Calculated properties

reaction BH$_3$* + Cl* → BH$_2$* + HCl* on Mo(110) precovered with 8.9 Cl per nm², slab area 1.12 × 10⁻¹⁴ cm² per cell; r2SCAN+rVV10//rev-vdW-DF2 (remark: the same calculation in rev-vdW-DF2 missed its lab check on clean surfaces' barriers; the layer rearranges into a higher form than its reference, and a lower one may exist); activation energy E$_a$ (reference: reactants adsorbed separately): 1.42 eV; reverse barrier height, E$_b$,rev, from products at infinite separation on the surface: 0.78 eV
elementary step *RuCl₄ + *BH₂ → *RuCl₃ + *BH₂Cl on the Ru(0001) surface; RPBE//rev-vdW-DF2 (remark: further bonds break past the saddle); activation energy E$_a$ (reference: reactants adsorbed separately): 0.61 eV
reaction of adsorbed hfac with adsorbed NH$_3$ to give adsorbed Hhfac and adsorbed NH$_2$ on Cu(111), Hhfac: hexafluoroacetylacetone (enol), hfac: hexafluoroacetylacetonate; optB88-vdW//rev-vdW-DF2 (remark: the same calculation in rev-vdW-DF2 missed its lab check; a lower minimum lies just before the saddle); activation energy E$_a$ (reference: reactants adsorbed separately): 0.83 eV
reaction Ir(acac)(CO)2* + O* → Ir(acac)(CO)* + CO2* on Ir(111) precovered with 5.0 O per nm², 1.61 nm² cell, acac: acetylacetonate; rev-vdW-DF2 (remark: this method missed its lab check on clean surfaces' barriers; the barrier may be too high, as the path starts above the reactants' lowest state; the barrier may be too low, as DFT didn't follow the whole path; DFT didn't follow the whole path); activation energy E$_a$ (reference: reactants adsorbed separately): 1.72 eV
MoF$_6$* + SiH$_3$* → MoF$_5$* + SiH$_3$F* on tetragonal MoSi$_2$(112) (Si termination); rev-vdW-DF2 (remark: this method missed its lab check; the saddle is only one stage's, and another may be higher; DFT didn't follow the whole path); activation energy E$_a$ (reference: reactants adsorbed separately): 1.61 eV
CH(ad) + O(ad) → C(ad) + OH(ad) on (211)-oriented Rh; rev-vdW-DF2 (remark: this method missed its lab check); activation energy E$_a$ (reference: reactants adsorbed separately): 1.02 eV
the reaction WCl6* + Al* → WCl5* + AlCl* on W(110); optB88-vdW//rev-vdW-DF2 (remark: the same calculation in rev-vdW-DF2 missed its lab check; a lower minimum lies just before the saddle; the saddle is mainly another motion than the bond's breaking; further bonds break past the saddle; the top lies below the separated reactants or products); activation energy E$_a$ (reference: reactants adsorbed separately): -0.08 eV
surface step Ti(C$_2$H$_5$)(CH$_3$)Cl$_2$* + H* → Ti(CH$_3$)Cl$_2$* + C$_2$H$_6$* on γ-TiAl(110) terminated by Al; RPBE//rev-vdW-DF2 (remark: a much lower path may exist); activation energy E$_a$ (reference: reactants adsorbed separately): 1.17 eV